Calculated properties

Crystal	Space group	Theory	Calculated energy gap [eV]
monoclinic InScAl$_{2}$O$_{6}$	Cm	LDA	3.32